{"compound": "Y2In2SeS3", "space_group": "P3m1", "method": "HSE", "calculated E_g^dir [eV]": 2.41, "bandgap calculated with spin–orbit coupling (SOC) [eV]": 1.31}
{"compound": "Rb3KCr2Cl9", "space_group": "#164", "method": "r²SCAN+U+rVV10", "calculated E_g^dir [eV]": 0.32}
{"compound": "C10H13O11Pr", "space_group": "P-1", "method": "r²SCAN+rVV10", "O 2p orbital occupancy per atom": 4.8, "normalized first moment of the occupied O 2p projected density of states about the VBM [eV]": -3.69}
{"compound": "NaSn2Sb2", "space_group": "#166", "method": "r²SCAN+rVV10", "average net Bader charge per Na atom [e]": 0.83, "average net Bader charge per Sn atom [e]": 0.29, "average net Bader charge per Sb atom [e]": -0.70}
{"compound": "KBa3NpS6", "space_group": "R-3c", "method": "HSE", "calculated E_g^dir [eV]": 1.91}
{"compound": "In7Sn5Bi", "space_group": "Cm", "method": "r²SCAN", "V/N [A^3/atom]": 28.2}
{"compound": "Bi3O3(AsO4)", "space_group": "#160", "method": "r²SCAN", "absolute value of the nuclear quadrupole coupling constant of arsenic [MHz]": 4.21, "position of the highest-frequency peak in the arsenic NQR spectrum [MHz]": 2.11}
{"compound": "LaCu2Zn2", "space_group": "#139", "method": "r²SCAN", "absolute value of the nuclear quadrupole coupling constant of copper [MHz]": 15.1, "position of the highest-frequency peak in the copper NQR spectrum [MHz]": 7.54, "Zn-site V_zz [×10²¹ V/m²]": -2.00, "asymmetry parameter of the electric field gradient at Zn": 0.00, "absolute value of the nuclear quadrupole coupling constant of zinc [MHz]": 5.90, "position of the highest-frequency peak in the zinc NQR spectrum [MHz]": 1.77}
{"compound": "CeH2CP2O6", "space_group": "#12", "method": "r²SCAN+U", "shear elastic modulus [GPa]": 28.8, "Young's modulus (Y) [GPa]": 71.8, "negative ratio of transverse to axial strain": 0.25, "crystallographic density D_x [g/cm^3]": 3.65, "bulk modulus (K) [GPa]": 44.9, "universal anisotropy index A^U": 0.84}
{"compound": "Cd2OS", "space_group": "#122", "method": "r²SCAN + spin-orbit coupling", "spin splitting ΔE_VB [meV]": 0.00, "conduction-band spin splitting Δ_c [meV]": 0.00}
{"compound": "Ag2AuGe", "space_group": "#216", "method": "r²SCAN", "ħω_p [eV]": 5.75, "v_F,rms [×10⁵ m/s]": 10.8, "ρ_0λ product [×10⁻¹⁶ Ω m²]": 16.3}
{"compound": "CaAuGa", "space_group": "#187", "method": "r²SCAN", "maximum ρλ over the transport axes [×10⁻¹⁶ Ω m²]": 12.8}
{"compound": "NiSeO3", "space_group": "#62", "method": "r²SCAN+U", "antiferromagnetic transition temperature [K]": 59, "magnetic ordering temperature in the mean-field approximation [K]": 79, "Curie–Weiss θ [K]": -73, "bandwidth of spin-wave excitations [meV]": 21, "spin-wave velocity v_sw (maximum) [km/s]": 7.7, "lowest magnon propagation speed [km/s]": 6.4, "observed": "Néel temperature 104 K (distorted perovskite, neutron powder diffraction)"}
{"compound": "LiTlMoCl6", "space_group": "#5", "method": "r²SCAN+U+rVV10", "density of states effective mass for electrons [m_0]": 2.0, "effective conduction band density of states (300 K) [per cm³]": 7.1e+19, "CB1–CB2 separation within the CBM spin channel [eV]": 2.13, "separation between E_c↑ and E_c↓ [eV]": 1.30, "m_h [m_0]": 1.4, "m_dh* [m_0]": 1.6}
{"compound": "CmH2At", "space_group": "R-3m", "method": "r²SCAN+rVV10", "V/N [A^3/atom]": 19.4}
{"compound": "Rb2CaSnO4", "space_group": "#82", "method": "r²SCAN", "hole effective mass m_h* in the (001) plane [m_0]": 4.9, "c-axis hole mass m_h,c [m_0]": 16}
{"compound": "Zr3AgZn2", "space_group": "P4/mmm", "method": "r²SCAN", "interband contribution to ε_2 at 3 eV": 12, "interband contribution to ε_2 at 5 eV": 6.7}
{"compound": "Na2Mg3F8", "space_group": "C2/m", "method": "r²SCAN", "energy separation between the two highest valence bands [eV]": 0.03}
{"compound": "Ir2B3", "space_group": "C2/m", "method": "r²SCAN", "elastic tensor component C44 [GPa]": 54.0, "elastic tensor component C55 [GPa]": 126, "elastic tensor component C66 [GPa]": 56.3, "elastic tensor component C15 [GPa]": 65.7, "elastic tensor component C25 [GPa]": -47.4, "elastic tensor component C35 [GPa]": 5.5}
{"compound": "La2Rh2Ge3", "space_group": "#63", "method": "HSE", "calculated band gap E_g [eV]": 0.00}
{"compound": "Hg2PdNpO6", "space_group": "#12", "method": "r²SCAN+U", "magnetic moment per atom [Bohr magnetons per atom]": 0.00}
{"compound": "Ac2MnScO6", "space_group": "#123", "method": "r²SCAN+U", "absorption cross section per unit volume of a small sphere in water from 400 to 700 nm [μm²/μm³]": 1.1, "absorption cross section per unit volume of a small sphere in water from 700 to 1350 nm [μm²/μm³]": 9.2}
{"compound": "TeO2", "space_group": "#62", "method": "r²SCAN+rVV10 shifted to the HSE06 gap", "refractive index at 589 nm for light polarized along a": 2.41, "index of refraction for b-polarized light (589 nm)": 2.46, "c-axis refractive index at 589 nm": 2.06, "observed": "TeO2 (P41212): refractive index 2.27 (at 633 nm, in the basal plane, 298 K); TeO2 (paratellurite, P41212): refractive index 2.4112 (at 632.8 nm, along c, 298 K)"}
{"compound": "Rb2Pb2Ge2O7", "space_group": "#164", "method": "HSE", "calculated band gap E_g [eV]": 4.28}
{"compound": "Ca5Rh3", "space_group": "#193", "method": "r²SCAN", "enthalpy of formation [eV atom⁻¹]": -0.30}
{"compound": "CaCoZn", "space_group": "#8", "method": "r²SCAN", "elastic tensor component C46 [GPa]": 3.7}
{"compound": "Na2Ca3B5O8(SO4)2(OH)2Cl", "space_group": "C2/c", "method": "r²SCAN", "Na-site V_zz [×10²¹ V/m²]": 0.68, "asymmetry parameter of the electric field gradient at Na": 0.79, "absolute value of the nuclear quadrupole coupling constant of sodium [MHz]": 1.72, "position of the highest-frequency peak in the sodium NQR spectrum [MHz]": 0.942, "H-site V_zz [×10²¹ V/m²]": 3.95, "asymmetry parameter of the electric field gradient at H": 0.08}
{"compound": "Zn5Ga3", "space_group": "I-4m2", "method": "r²SCAN", "enthalpy of formation [eV atom⁻¹]": 0.08}
{"compound": "TiPdAuGa", "space_group": "#216", "method": "r²SCAN", "Fermi-level DOS projected onto Ti 3d orbitals (per eV per Ti atom)": 1.25, "Fermi-level DOS projected onto Pd 4d orbitals (per eV per Pd atom)": 0.24, "Fermi-level DOS projected onto Au 5d orbitals (per eV per Au atom)": 0.14, "Fermi-level DOS projected onto Ga 4s orbitals (per eV per Ga atom)": 0.027, "Fermi-level DOS projected onto Ga 4p orbitals (per eV per Ga atom)": 0.29}
{"compound": "NaCrAsO", "space_group": "#51", "method": "r²SCAN", "unscreened plasma energy of the conduction electrons [eV]": 2.27, "smallest principal value of unscreened ħω_p [eV]": 0.93, "energy of the lowest plasmon mode [eV]": 7.47, "α_s (opaque sample) [%]": 67, "daylight transmittance of a 10 nm film [%]": 50, "spectral width of the indefinite-permittivity range [eV]": 0.10}
{"compound": "Co2TaGa", "space_group": "#194", "method": "r²SCAN", "Ga 4p orbital occupancy per atom": 2.6, "occupied Ga 4p band center relative to the Fermi level [eV]": -3.52}
{"compound": "La2Pd5Ga4", "space_group": "Fmmm", "method": "r²SCAN", "average net Bader charge per La atom [e]": 1.60, "average net Bader charge per Pd atom [e]": -0.78, "average net Bader charge per Ga atom [e]": 0.18}